DFT results

PET-MAD-S 1.6 (machine-learned potential) gives As1 Ga2 In1 P2 (space group P3m1, trigonal) (pressure: 6 GPa) a lowest optical phonon at the zone centre (negative if imaginary) of 42.28 cm⁻¹.
PBE+U predicts that a two-dimensional crystal of Cl2 Ni1 has a lowest optical phonon at the zone centre (negative if imaginary) of 152.3 cm⁻¹.
PET-OMAD-S (machine-learned potential) gives Be3 Cd1 Se2 Te2 (space group Pm, monoclinic) a lowest optical phonon at the zone centre (negative if imaginary) of 46.46 cm⁻¹.
SevenNet-l3i5 (machine-learned potential) predicts that Bi1 K2 O6 Ta1 (space group Amm2, orthorhombic) has a lowest optical phonon at the zone centre (negative if imaginary) of 76.84 cm⁻¹.
DFT-LDA predicts that C1 Ge1 Ta2 (space group P3m1, trigonal) has a lowest optical phonon at the zone centre (negative if imaginary) of 42.57 cm⁻¹.
PET-MAD-S 1.6 (machine-learned potential) predicts that O4 Ta1 W1 (space group Cmmm, orthorhombic) has a lowest optical phonon at the zone centre (negative if imaginary) of 118.4 cm⁻¹.
SevenNet-l3i5 (machine-learned potential) gives Nb1 Si4 Ti3 (space group Pmmm, orthorhombic) a lowest optical phonon at the zone centre (negative if imaginary) of -44.57 cm⁻¹.
PET-OMat-S (machine-learned potential) predicts that Ga4 N5 Y1 (space group R3̄m, rhombohedral) has a lowest optical phonon at the zone centre (negative if imaginary) of -37.09 cm⁻¹.
optB88-vdW predicts that Ni2 Re1 Zn1 (space group Pmmm, orthorhombic) has a lowest optical phonon at the zone centre (negative if imaginary) of 84.37 cm⁻¹.
PET-MAD-S 1.6 (machine-learned potential) gives a two-dimensional crystal of Hf1 S2 a lowest optical phonon at the zone centre (negative if imaginary) of 162.6 cm⁻¹.
DFT (PBE) predicts that ordered Cd₀.₅Zn₀.₅Se (space group R3m, rhombohedral) (fixed CdZnS₂ cell) has a lowest optical phonon at the zone centre (negative if imaginary) of 22.33 cm⁻¹.
PET-OMat-S+D3(BJ) (machine-learned potential) gives ordered In₀.₅Ga₀.₅As (space group P3m1, trigonal) (-0.75% biaxial strain parallel to (112̄0)) a lowest optical phonon at the zone centre (negative if imaginary) of 36.85 cm⁻¹.
r2SCAN meta-GGA gives Li2 N2 Th1 (space group P3̄, trigonal) (pressure: 9 GPa) a lowest optical phonon at the zone centre (negative if imaginary) of 23.74 cm⁻¹, a mean electronic relative permittivity of 6.361, a long-wavelength refractive index (mean over directions) of 2.522 and a birefringence (extraordinary less ordinary index) of -0.367.
PBE+D3(BJ) predicts that S1 Se1 Ta1 (space group P3m1, trigonal) (fixed HfSSe cell) has a lowest optical phonon at the zone centre (negative if imaginary) of 102.1 cm⁻¹.
DFT (PBE) gives Ge5 Si1 (space group P3m1, trigonal) (pressure: 0.5 GPa) a lowest optical phonon at the zone centre (negative if imaginary) of 56.06 cm⁻¹.
PET-OMat-S (machine-learned potential) gives YSc6GaN8 (space group C2/m) a lowest optical phonon at the zone centre (negative if imaginary) of -78.61 cm⁻¹.
GFN1-xTB (tight binding) gives Al2 As3 In5 P4 (space group R3m, rhombohedral) a lowest optical phonon at the zone centre (negative if imaginary) of 14.88 cm⁻¹.
rev-vdW-DF2 predicts that Cd2Ga2O5 (space group P-3m1) (at 2 GPa) has a lowest optical phonon at the zone centre (negative if imaginary) of 42.45 cm⁻¹.
rigid-ion Morse (force field) gives Ba1 O6 Sr1 Zr2 (space group Pmm2, orthorhombic) (remark: doubtful) a lowest optical phonon at the zone centre (negative if imaginary) of 75.79 cm⁻¹.
SevenNet-l3i5 (machine-learned potential) predicts that Au1 Ge2 Pt1 Zn2 (space group R3̄m, rhombohedral) has a lowest optical phonon at the zone centre (negative if imaginary) of 23.71 cm⁻¹.
PET-OMat-S (machine-learned potential) gives CaMoO3 (space group Cmcm) (remark: doubtful: it relaxed to a cell whose proportions differ from the given one's by over 8%) a lowest optical phonon at the zone centre (negative if imaginary) of -437.8 cm⁻¹.
r2SCAN meta-GGA gives cubic BaMoO₃ a lowest optical phonon at the zone centre (negative if imaginary) of 144.4 cm⁻¹.
PET-OMat-S (machine-learned potential) predicts that Cr3 Si1 (space group Fm3̄m, cubic) has a lowest optical phonon at the zone centre (negative if imaginary) of 182.8 cm⁻¹.
PET-OMat-S (machine-learned potential) predicts that HfZr2CN2 (space group P3m1) has a lowest optical phonon at the zone centre (negative if imaginary) of 112.4 cm⁻¹.
RPBE gives O4 Si1 W1 (space group Cmmm, orthorhombic) a lowest optical phonon at the zone centre (negative if imaginary) of 153.4 cm⁻¹.
MACE-MPA-0 (machine-learned potential) predicts that Pt5Co4Pd (space group P4/m) has a lowest optical phonon at the zone centre (negative if imaginary) of 18.06 cm⁻¹.
PET-OMAD-S (machine-learned potential) predicts that Al5 As2 Ga1 N4 (space group P3m1, trigonal) has a lowest optical phonon at the zone centre (negative if imaginary) of 48.07 cm⁻¹.
DFT (PBE) predicts that FeTeSe (space group Pmn21) has a lowest optical phonon at the zone centre (negative if imaginary) of 121.8 cm⁻¹.
DFT (PBEsol) predicts that Ba1 Ca1 Hf2 O6 (space group P4/mmm, tetragonal) has a lowest optical phonon at the zone centre (negative if imaginary) of -140.9 cm⁻¹.
PBE+D3(BJ) predicts that TiSe2 (space group P-3m1) (on the lattice of SnSe2) has a lowest optical phonon at the zone centre (negative if imaginary) of -38.06 cm⁻¹.
DFT (PBEsol) gives ordered Hg₀.₅Zn₀.₅Te (space group P3m1, trigonal) a lowest optical phonon at the zone centre (negative if imaginary) of 24.05 cm⁻¹.
DFT (PBE) gives Ca2 F1 N1 (space group P3̄m1, trigonal) a lowest optical phonon at the zone centre (negative if imaginary) of -63.04 cm⁻¹ and a mean electronic relative permittivity of 4.512.